formula, symmetry, theory, shear modulus [GPa], E [GPa]
Ti4FeZn, #123, r2SCAN meta-GGA, 67, 173